Formula & Case & Theory & Remark & Result \\
\hline
amorphous In-Ga-Zn oxide (In:Ga:Zn = 1:1:2) & Ga atom (bonded to 4 O; 2.65 Å from the defect) at an O vacancy (charge 0; the missing O was bonded to 1 In, 1 Ga and 2 Zn; nearest metals In at 1.5 Å, Zn at 2.2 Å, Zn at 2.3 Å, Ga at 2.7 Å and Zn at 3.5 Å) & LAK on r2SCAN geometries & such values missed their lab check; a learned potential made the glass & nuclear quadrupole coupling constant C_Q of ⁷¹Ga 25.5 MHz \\
densified form of amorphous SiO$_2$ & one Ar atom, lowest-energy interstitial site of one cell, centre 2.76 Å from the nearest pristine host atom, shortest contact with the host Ar···O 2.88 Å & r2SCAN+rVV10 & not checked against measurements; the glass is a bond-switching model & solution energy (relative to the free gas, negative if bound) 0.03 eV; zero-point vibrational energy (ZPVE) correction to the solution energy 0.02 eV \\
wurtzite GaN with Lu on 16.7% of the cation sites & (0001) film at +3% biaxial strain, one quasi-random Ga40Lu8N48 cell & PBEsol & not checked against measurements & cell parameter a 3.367 Å; lattice constant c 5.113 Å \\
Al$_2$O$_3$-on-SiO$_2$ dielectric stack on the (001) surface of silicon & O atom (bonded to 1 Si at 1.60 Å and 1 Al at 1.72 Å with an angle of 161°; 2.2 Å into the amorphous SiO2 from the SiO2/Al2O3 interface nearest the channel's upper face) in a stack & HSE06 ΔSCF & atoms' shifts narrowly missed their lab check; one small model of the interface & O 1s core-level shift relative to the mean binding energy inside the amorphous SiO$_2$ on the channel's top face -0.79 eV \\
Cl interstitial in amorphous In-Ga-Zn-O (In:Ga:Zn = 3:1:1) & position occupied in the -1 charge state by chloride, with In–Cl bond distances of 2.66 and 2.77 Å, ε$_F$ at the CBM, Cl chemical potential taken from ½Cl$_2$ & DD-PBE0 & a learned potential made the glass; not checked against measurements; one site in one model; includes a lasting rearrangement of the glass & E^f (q = -1) -1.27 eV \\
clean Si(111)-2×2 with adatoms & reaction SiHCl3(g) → SiCl3* + H* (dissociative adsorption; SiCl3 goes to the Si rest atom and H to the Si adatom) at an adatom and the nearest rest atom (bare Si and bare Si), 1.54 nm² supercell & transition-state theory on HSE06-D3(BJ)//r2SCAN+rVV10 & r2SCAN+rVV10 missed its lab check on barriers; a barrierless path may exist & log_10 k(800 °C) for barrier crossing by the adsorbed reactant (k in s⁻¹) 10.3; log_10 k(1000 °C) for barrier crossing by the adsorbed reactant (k in s⁻¹) 10.5 \\
zinc-blende CdS & B$_\text{S}$ & DD-RSH-CAM & - & d$_{NN}$(B–S) at q = +3 1.82 Å; off-centre displacement of the B atom at charge +3 3.08 Å; d$_{NN}$(B–S) at q = +1 1.82 Å; off-centre displacement of the B atom at charge +1 2.91 Å; d$_{NN}$(B–Cd) at q = -1 2.26 Å; off-centre displacement of the B atom at charge -1 0.08 Å \\
Si etch reaction in which OH⁻(aq) accompanied by N(CH$_3$)$_4$⁺(aq) cleaves the Si-Si bond of the model cluster SiH$_2$(SiH$_3$)-SiH$_3$ & associative route in 1 M pre-associated etchant with 3 extra explicit solvent waters & r2SCAN-D4/SMD//B3LYP-D4 & this method missed its lab check; no saddle was found, so a constrained structure stands in for it & relative Gibbs energy of TS2 (Si-Si cleavage, 25 °C, separated reactants = 0) 59.7 kJ mol⁻¹ \\
(111)-cut slab of r-phase (R3) HfO$_2$ with 5 cationic layers and vacuum on both sides & indexed on a 5.1 × 5.1 × 5.1 Å cell, with 4 H2O taken up on each face per 44 Å² cell, faces named by its polarization as cut & r2SCAN on r2SCAN+rVV10 geometries & not checked against measurements; the film left that phase as it relaxed, and what it became depends on the search; some molecules are loosely bound and turn easily; sensitive to the arrangement of H & vacuum level offset ΔE$_{vac}$ (positive polar face minus negative polar face) 1.48 eV \\
bare TiN (100) substrate & S atom (in CH3O2S; bonded to 2 O and C) of reacted MeSO3H (split into CH3O2S (on Ti) and OH (on Ti)), areal coverage of 0.86 per square nanometer & r2SCAN on r2SCAN+rVV10 geometries & other products may be lower & net Bader charge of the sulfur atom in the ground state 1.95 e; Bader charge on core-ionised S, counting the hole's positive charge 1.32 e; extra electrons in the adsorbate's Bader volumes with the core hole relative to the ground state (overestimate of charge transfer) 0.65 \\
polar orthorhombic (Pca21) HfO2 with In on 6.25% of the cation sites and Ta on 6.25% of the cation sites & stress-free, one quasi-random Hf28In2Ta2O64 cell, single domain, axis 1 the long one and 3 along the polarization as counted from fluorite & PBEsol & not checked against measurements & second-order elastic constant C44 89 GPa; second-order elastic constant C55 87 GPa; second-order elastic constant C66 128 GPa \\
gas-phase reaction Al(CH3CH(CH3)O)(CH3)2 + cyclo[NHSiH2NHSiH2] → Al(cyclo[NSiH2NHSiH2])(CH3)2 + CH3CH(CH3)OH & second reactant: a molecular model of a silazane ring of two Si; surface modeled: silicon nitride & r2SCAN-D4//ωB97X-D3(BJ) & not checked against measurements; a structure keeps a stray imaginary mode & molar reaction enthalpy Δ$_r$H at T = 298 K 24.0 kJ mol⁻¹ \\
MoF$_6$ adsorbed on the Mo(110) surface precovered with 10.7 × 10^14 H atoms/cm² & surface cell area 1.12 nm² & RPBE//rev-vdW-DF2 & the same calculation in rev-vdW-DF2 missed its lab check on clean surfaces; a bond is so stretched that an adsorbate may be little more than its pieces; an adsorbed state may be short-lived; a ligand has nearly left the adsorbed molecule & E$_{ad}$ (negative = bound) -0.66 eV \\
P42/nmc tetragonal HfO$_2$ containing 6.25% cerium on the metal sites & film constrained in plane to the (111) net of the polar phase, biaxially strained by +1%, own lowest-energy orientation, alloy modeled by one Hf$_{30}$Ce$_2$O$_{64}$ SQS & r2SCAN & the same calculation in r2SCAN+rVV10 missed its lab check; the tetragonal cell is distorted, and is tetragonal only on average & average clamped static dielectric constant 31.7; static ε^S$_{33}$ in the film frame, fourfold axis at ~55° to the film normal 25.6; smallest principal static relative permittivity, strain-clamped 18.9; middle eigenvalue of the static dielectric tensor at fixed strain 29.8; highest principal static k value at fixed strain 46.5 \\
amorphous oxide of Ga and Zn in the atomic ratio 2:1 & O atom (bonded to 1 Ga and 3 Zn; 3.45 Å from the defect) at an O vacancy holding one H (charge -1; as H on metal; the missing O was bonded to 2 Ga and 2 Zn; nearest metals Ga at 1.1 Å, Ga at 1.7 Å, Zn at 2.5 Å, Ga at 3.2 Å and Zn at 3.4 Å) & r2SCAN & not checked against measurements; a learned potential made the glass; metals trap two of the electrons, and in HSE06 such forms are almost never as stable as charge +1; includes a lasting rearrangement of the glass; without the cell's charged background, about 0.2 eV higher per unit of positive charge; with the core hole its sign may differ & initial-state O 1s core-level binding energy shift relative to the O average in the defect-free film -0.40 eV; initial-state O 1s core-level shift (CLS) from the same atom's binding energy in the pristine structure 0.33 eV \\
gas-phase ion-pair formation e⁻ + Mo(EtCp)2 → Mo(EtCp)⁺ (rearranged) + EtCp⁻ + e⁻ & - & B2GP-PLYP-D3(BJ)//ωB97X-D3(BJ) & not checked against measurements & thermodynamic threshold (T = 0 K) 9.45 eV \\
reaction Cu(acac)2(g) + 4 Al(CH3)3(g) → CuAl2(s) + 2 Al(acac)(CH3)2(g) + 8/3 CH3CCH(g) + 20/3 H2(g) & acac: acetylacetonate & RPBE//rev-vdW-DF2 & this method missed its lab check, putting depositions too far uphill & electronic energy of reaction 2.53 eV; reaction free energy at 200 °C with each gas at 1 bar -1.46 eV; reaction free energy at 300 °C with each gas at 1 bar -2.07 eV; reaction free energy at 400 °C with each gas at 1 bar -2.69 eV \\
amorphous In-Ga-Zn oxide (In:Ga:Zn = 5:1:3) & O atom (neighbours Ga at 1.87 Å (which has 4 O), Zn at 1.88 Å (3 O), Zn at 1.91 Å (4 O); 2.86 Å from the defect) at an O vacancy (charge +2; the missing O was bonded to 2 In and 2 Zn; nearest metals In at 2.4 Å, Zn at 2.5 Å, Zn at 2.5 Å, In at 2.7 Å and Zn at 3.0 Å) & r2SCAN with half a core hole & such values missed their lab check; a learned potential made the glass & shift in the O K-edge absorption threshold with respect to the same atom without the defect -0.05 eV; change in oxygen K-edge X-ray absorption centroid energy from that of the same atom without the defect 0.04 eV \\
aqueous cleavage of the Si-O bond of SiH2(SiH3)-OH (a cluster model of silicon) by F⁻ & 3 added explicit waters, c(etchant) = 1 mol/L, along the associative path & ωB97M-V/SMD//B3LYP-D4 & this method missed its lab check; rough, as its top isn't a saddle & largest free energy barrier at 25 °C measured from the reactants or any preceding minimum 83.0 kJ mol⁻¹; log10 k (Eyring, per bond, k in s⁻¹, 25 °C, 1 M etchant) -1.7; log_10 of the per-bond second-order Eyring rate constant (M⁻¹ s⁻¹) at 25 °C in the dilute limit -1.7 \\
gas-phase dissociation GaMe(NCO) → GaMe + NCO & - & CCSD(T)//ωB97X-D3(BJ) & not checked against measurements & dissociation energy at 0 K 2.87 eV \\
reaction SiBr2Cl* → SiBrCl* + Br* on Si-terminated ZrSi2(021) (axes c < a < b) & - & harmonic transition-state theory on RPBE//rev-vdW-DF2 & - & log10 of the forward rate coefficient in s⁻¹ at 200 °C 9.6; log10 of the forward rate coefficient in s⁻¹ at 300 °C 10.1; log10 of the forward rate coefficient in s⁻¹ at 400 °C 10.4; log10(k$_{rev}$/s⁻¹) at 300 °C, per site at unit coverages 3.1 \\
interstitial O atom in the vicinity of the SiO$_2$/Si$_3$N$_4$ interface & 1.9 Å deep in the amorphous SiO$_2$ measured from interface #1, number of Si bonds 2 for charge +2 e and 2 for charge -2 e & HSE06 & one site in one model; includes a wider rearrangement of the stack; the defect moves or rebonds away from this site; not converged with the cell's size; this method missed its lab check & +2/+1 trap level above the valence band edge of amorphous Si$_3$N$_4$ 0.26 eV; E$_{CBM}$(a-Si$_3$N$_4$) − ε(+2/+1) 4.19 eV; +2/+1 trap level above the valence band edge of amorphous SiO$_2$ 2.67 eV; E$_{CBM}$(a-SiO$_2$) − ε(+2/+1) 4.81 eV; +1/0 trap level above the valence band edge of amorphous Si$_3$N$_4$ 0.83 eV; E$_{CBM}$(a-Si$_3$N$_4$) − ε(+1/0) 3.62 eV \\
isolated Cr⁰–In⁰ atom pair & for the lowest-energy unrestricted determinant found & scalar-relativistic r2SCAN & - & number of unpaired electrons (n$_α$ − n$_β$) at r = 0.7 Å 1; number of unpaired electrons (n$_α$ − n$_β$) at r = 0.8 Å 1; number of unpaired electrons (n$_α$ − n$_β$) at r = 0.9 Å 1; number of unpaired electrons (n$_α$ − n$_β$) at r = 1 Å 3; number of unpaired electrons (n$_α$ − n$_β$) at r = 1.1 Å 3; number of unpaired electrons (n$_α$ − n$_β$) at r = 1.2 Å 5 \\
amorphous InGaZnO4 of low density (5.24 g/cm³) & In atom (bonded to 5 O; 3.91 Å from the defect) at an O vacancy (charge +2; the missing O was bonded to 1 Ga and 2 Zn; nearest metals Zn at 1.9 Å, Zn at 2.0 Å, Ga at 2.2 Å, Zn at 3.3 Å and Ga at 3.5 Å) & LAK on r2SCAN geometries & such values missed their lab check, which had only other elements; a learned potential made the glass & nuclear quadrupole interaction constant C_Q(¹¹⁵In) 151 MHz \\
adsorbate-free Rh (111) facet & C atom (bonded to O and 2 C, and to Rh of the surface; C-O 1.40 Å, C-C 1.44 to 1.50 Å, C-surface Rh 2.12 Å) of intact adsorbed acetylacetone (enol), areal coverage of 1.01 per square nanometer & r2SCAN+rVV10 & - & height h above the top non-H atom of the adsorbate-free slab 2.2 Å \\
surface-bound Al(N(CH$_3$)$_2$)Cl on the aluminum/iridium-terminated (110) facet of IrAl & - & r2SCAN+rVV10//rev-vdW-DF2 & the same calculation in rev-vdW-DF2 missed its lab check & formation energy relative to Al(s), CH$_4$(g), NH$_3$(g), HCl(g) and H$_2$(g) -2.08 eV \\
aqueous [Pb(C6H5O7)(H2O)2]⁻ & roughly square pyramidal, singlet, ligand bound by 1 alcohol OH and 2 carboxyl O, protonated at coordinated alcohol O; ligand, in any protonation state: citrate & ωB97M-V/SMD//B3LYP-D4 with no outer waters & - & highest occupied orbital eigenvalue ε$_H$ -9.603 eV; ε$_{LUMO}$ (orbital may be diffuse) 0.789 eV; implicit-solvent free energy of solvation -392.3 kJ mol⁻¹; dipole moment relative to the centre of mass 22.29 D \\
(112) twin in C54-type TiSi$_2$ & with a the shortest axis and c the longest & r2SCAN & not checked against measurements & grain boundary energy per unit area 1.126 J/m2; interfacial excess volume per unit area 0.14 Å \\
surface reaction CH$_3$CHCH$_3$_ads → CH$_3$CCH$_3$_ads + H_ads on CoSi(100), Co/Si termination & - & rev-vdW-DF2 & - & C-H separation at the saddle point for the dissociating bond 1.78 Å; rigid-slab imaginary frequency at the first-order saddle point, given as a positive number 615 cm-1; net charge on the adsorbate at the saddle point (Bader partitioning) -0.78 e; ZPE correction to the forward barrier -0.13 eV \\
(0001) facet of LaF$_3$ & reaction LaH* + F* + H2(g) → LaH2* + HF(g) at a top La atom (originally bonded to 9 F), 1.33 nm² surface cell & ωB97M-V//r2SCAN+rVV10 & not checked against measurements & ΔE$_{uptake}$ of the ligand 2.38 eV \\
hydroxylated ($\bar{1}$11) surface of monoclinic ZrO$_2$, with 4.5 bridging OH groups per nm² & reaction MoCl5 → MoCl4* + Cl* at a full inhibitor layer of bis(dimethylamino)dimethylsilane (bound by SiMe2(NMe2)2 + H* → SiC4H12N* + C2H7N; 2.3 per nm²), less one molecule per cell,, 1.33 nm² surface unit cell, gas-phase pressure of 10 Pa & transition-state theory on r2SCAN+rVV10 & not checked against measurements; from a constrained structure, not a true saddle; with estimated vibrations & Arrhenius E$_a$ of the reaction from the adsorbed state at 400 °C 0.92 eV; log₁₀ of the Arrhenius prefactor for the surface reaction starting from the adsorbed state, in s⁻¹, at 400 °C 13.6; log k (base 10, k in s⁻¹) for the surface reaction from the adsorbed state at 400 °C 6.7; log10(r$_{fwd}$ / s⁻¹) per site at 400 °C, reverse reaction neglected 4.1 \\
orthorhombic Hf0.5Zr0.5O2(100) on amorphous SiO2 & O atom (bonded to 2 Hf at 2.03 to 2.34 Å and 1 Zr at 2.19 Å; 2.9 Å into the orthorhombic Hf0.5Zr0.5O2 from the interface) in a stack & r2SCAN ΔSCF on HSE06 geometries & atoms' shifts narrowly missed their lab check; one small model of the interface; the alloy is an ordered stand-in & O 1s XPS chemical shift referenced to the mean line in the interior of the orthorhombic Hf$_{0.5}$Zr$_{0.5}$O$_2$ -0.38 eV \\